{"compound": "LiRuF6", "space_group": "P312", "method": "PBEsol", "ΔEf [eV atom⁻¹]": -2.1}
{"compound": "Ba2ScO3Cl", "space_group": "P4/nmm, #129", "method": "M06", "calculated band-gap energy [eV]": 5.6}
{"compound": "MoTi3Si4", "space_group": "Pmm2, #25", "method": "PET-OMat-S (machine-learned potential)", "min. optical phonon freq. at Γ (imag. as negative) [cm-1]": 119.4}
{"compound": "SrAuP", "space_group": "P-6m2, #187", "method": "MS-PBEl", "electronic DOS in a window of about ±0.2 eV centered on the Fermi energy [states/eV per atom]": 0.277, "average Fermi velocity [10⁵ m/s]": 3.916}
{"compound": "Nb3Ru", "space_group": "Pm-3n, #223", "method": "PET-OMAD-S (machine-learned potential)", "relative total energy (P4/mmm phase taken as zero) [meV/atom]": -3.89}
{"compound": "SrCuZnGa2", "space_group": "I-4m2, #119", "method": "r2SCAN+SOC", "volume [Å³ per atom]": 20}
{"compound": "Mo2AsP", "space_group": "Pmc21, #26", "method": "PET-OMAD-S (machine-learned potential)", "remark": "without LO-TO splitting", "highest-frequency Γ mode without LO–TO splitting [cm-1]": 379}
{"compound": "BaNi2Si2N", "space_group": "I4/mmm, #139", "method": "PBEsol", "electronic DOS in a window of about ±0.2 eV centered on the Fermi energy [states/eV per atom]": 0.428, "G_Hill [GPa]": 55.27, "Hill-averaged Young's modulus [GPa]": 145.1, "elastic modulus C11 [GPa]": 174.0, "elastic modulus C12 [GPa]": 90.84, "elastic modulus C13 [GPa]": 100.3}
{"compound": "Ta3Nb2W", "space_group": "Cmmm, #65", "method": "PET-MAD-S 1.6 (machine-learned potential)", "ΔEf [eV atom⁻¹]": 0.0}
{"compound": "Ti4NiZn", "space_group": "P4/mmm, #123", "method": "PBEsol", "ΔEf [eV atom⁻¹]": -0.2}
{"compound": "Si2C3", "space_group": "C2/m", "method": "HSE06", "volume [Å³ per atom]": 10}
{"compound": "CsBeBrCl2", "space_group": "Cc, #9", "method": "r²SCAN", "remark": "doubtful", "harmonic mean of the directional hole effective masses [m_0]": 2.577}
{"compound": "Ge2Sn7C", "space_group": "R3m", "method": "PBEsol", "remark": "without LO-TO splitting", "highest-frequency Γ mode without LO–TO splitting [cm-1]": 515}
{"compound": "InAl4P5", "space_group": "I-4m2, #119", "method": "HSE06", "ΔEf [eV atom⁻¹]": -0.6}
{"compound": "Pt2Au3", "space_group": "R-3m, #166", "system": "(0001)-plane biaxial strain: -2%", "method": "EAM (force field)", "ΔE vs. the undeformed cell [meV/atom]": 10.25, "average in-plane normal stress (+ tensile, − compressive) [GPa]": -4.457}
{"compound": "WIr", "space_group": "Cmmm, #65", "method": "HSE06", "electronic DOS in a window of about ±0.2 eV centered on the Fermi energy [states/eV per atom]": 0.572, "average Fermi velocity [10⁵ m/s]": 4.709}
{"compound": "WSi2C3", "space_group": "Imm2, #44", "system": "uniaxially strained by +1.5% along [001], zero transverse strain", "method": "PBEsol", "electronic DOS in a window of about ±0.2 eV centered on the Fermi energy [states/eV per atom]": 0.483, "ΔE vs. the undeformed cell [meV/atom]": 2.635, "uniaxial stress (+ tensile, − compressive) [GPa]": 5.035}
{"compound": "HfPt2", "space_group": "I4/mmm, #139", "method": "PBEsol", "min. optical phonon freq. at Γ (imag. as negative) [cm-1]": 89.97}
{"compound": "In2TeSe", "space_group": "P1, #1", "method": "HSE06+D3(BJ)", "remark": "doubtful: it relaxed to a cell whose proportions differ from the given one's by over 8%", "volume [Å³ per atom]": 27}
{"compound": "KNa4F5", "space_group": "R-3m, #166", "method": "HSE06", "ΔEf [eV atom⁻¹]": -2.8}
{"compound": "Zn2GeSiP4", "space_group": "I-42m", "method": "r²SCAN", "min. optical phonon freq. at Γ (imag. as negative) [cm-1]": 110.3, "direction-averaged lattice contribution to the thermal conductivity at 300 K [W m-1 K-1]": 35.84, "phonon thermal conductivity perpendicular to the c-axis at 300 K [W m-1 K-1]": 37.28, "phonon thermal conductivity along the c-axis at 300 K [W m-1 K-1]": 32.96, "Tr(κL)/3 at 300 K with zero isotopic mass variance [W m-1 K-1]": 38.27}
{"compound": "SBr", "space_group": "Aea2, #41", "method": "HSE06+D3", "remark": "without LO-TO splitting", "highest-frequency Γ mode without LO–TO splitting [cm-1]": 570}
{"compound": "Zn2Cd2SSe2Te", "space_group": "P1, #1", "method": "PBEsol", "Cd–neighbour distance averaged over the 4 closest atoms [Å]": 2.649}
{"compound": "MgGeAs2", "space_group": "I-42d", "method": "Hartree-Fock", "min. optical phonon freq. at Γ (imag. as negative) [cm-1]": 105.2}
{"compound": "ScTlGeF6", "space_group": "P312, #149", "method": "GLLB-SC", "harmonic mean of the directional hole effective masses [m_0]": 1.856}
{"compound": "MgLi2SnTe4", "space_group": "I-4, #82", "method": "WC", "volume [Å³ per atom]": 33}
{"compound": "LaFeMnSi2", "space_group": "I-4m2, #119", "method": "r²SCAN", "remark": "doubtful", "min. optical phonon freq. at Γ (imag. as negative) [cm-1]": 143.7}
{"compound": "HgCd4Se2Te3", "space_group": "R3m, #160", "method": "TPSS", "remark": "doubtful: it includes the strain energy of another functional's geometry", "ΔEf [eV atom⁻¹]": -0.4}
{"compound": "Hf3Ni6Zn2Ga", "space_group": "Immm, #71", "method": "MACE-MPA-0 (machine-learned potential)", "compression modulus [GPa]": 148}
{"compound": "Sc3Sn", "space_group": "P63/mmc, #194", "system": "with the lattice vectors of Ti3Sn", "method": "PBEsol", "electronic DOS in a window of about ±0.2 eV centered on the Fermi energy [states/eV per atom]": 1.535}
{"compound": "InCu3O2", "space_group": "R-3m, #166", "method": "PBEsol", "ΔEf [eV atom⁻¹]": -0.4}
{"compound": "Ti5Cu", "space_group": "P4/mmm, #123", "method": "r2SCAN+SOC", "volume [Å³ per atom]": 16}